DFT results

Crystal  Symmetry  Method  Result
elpasolite Cs2KScCl6  Fm-3m  HSE  calculated band gap 5.70 eV
tetragonal F5K2NaOV  I4mm, No. 107  r²SCAN+U  atomic volume 14.1 A^3/atom